Pb4BiMn5Te10 [C2/m] by r²SCAN+rVV10 → computed band gap Eg 0.0 eV
V4Ba9Sb2O24 [P-3m1] by HSE06 → computed band gap Eg 5.1 eV
Mg2Ti3N2 [P-3m1] by r²SCAN → computed band gap Eg 0.0 eV
Nb5Hf11N16 [I4mm], no spin by r²SCAN → computed band gap Eg 0.0 eV
La3SbN2 [Cmcm] by r²SCAN → computed band gap Eg 0.0 eV
ZnPt2 [Pnma] by r²SCAN → computed band gap Eg 0.0 eV
Cu3MoAsSe3 [Pma2] by HSE06 → computed band gap Eg 1.2 eV
HfBaRb2O4 [P2/c] by HSE06 → computed band gap Eg 4.5 eV
Rh2Pd6Zn6Te [P4mm] by HSE06 → computed band gap Eg 0.0 eV
PtNi3Mg2 [P63/mmc] by r²SCAN → computed band gap Eg 0.0 eV
Au14Y6Cs [P4/mmm] by r²SCAN → computed band gap Eg 0.0 eV
GaTaSc2C2 [P63/mmc] by r²SCAN → computed band gap Eg 0.0 eV
Nb3BiO10 [P-1] by HSE06 → computed band gap Eg 2.7 eV
InPdMg [F-43m] by r²SCAN → computed band gap Eg 0.0 eV
TeS [P3121] by HSE06 with spin-orbit coupling → computed band gap Eg 1.2 eV
HgCu2Cs2SeS2 [Cmcm] by HSE06 → computed band gap Eg 1.0 eV
Sr4GeN4 [C2/c] by r²SCANh → computed band gap Eg 2.0 eV
Bi2Sn2O7 (bismuth pyrostannate) [P41212] by HSE06 → computed band gap Eg 3.7 eV; vs observed: Bi2Sn2O7 (phase not stated): optical gap 2.75 eV (Tauc plot, hydrothermal powder, UV-vis diffuse reflectance)
CdHg2SeS2 [Imm2] by HSE06 → computed band gap Eg 0.7 eV
MnSnO4 [Cmmm] by r²SCAN+U → computed band gap Eg 1.2 eV
Cu2Si5O11 [P2221] by r²SCAN+U+rVV10 → computed band gap Eg 3.2 eV
1T-HfS2 [P-3m1] by HSE06 → computed band gap Eg 1.9 eV; vs observed: band gap 1.9 eV
Al5As3Se3 [Cm] by HSE06 → computed band gap Eg 2.0 eV
SeO2 [Ama2] by HSE06 → computed band gap Eg 5.0 eV
WNb7IrTi7La8O48 [P1] by r²SCANh → computed band gap Eg 1.8 eV
As2O5 [Pnma] by HSE06 → computed band gap Eg 3.0 eV
Al9O16As [P21] by HSE06 → computed band gap Eg 6.0 eV
Tm2Te3 (thulium sesquitelluride) [Fddd] by HSE06 (remark: 4f levels left out) → computed band gap Eg 1.2 eV
Sr2SnGe3P6O24 [Cc] by r²SCANh → computed band gap Eg 5.8 eV
Al2MgGeP4 [I-4] by HSE06 → computed band gap Eg 2.0 eV
ZrV17B36 [P6/mmm] by r²SCAN → computed band gap Eg 0.0 eV
Ir7LaCs8O24 [R-3m] by r²SCAN → computed band gap Eg 0.3 eV